Calculated properties

orthorhombic ordered Cs0.5Rb0.5AuF4 in Imm2, No. 44
functional: r2SCAN+D3(BJ)-ATM
mean high-frequency relative permittivity: 2.513
long-wavelength refractive index n∞ averaged over polarisation directions: 1.585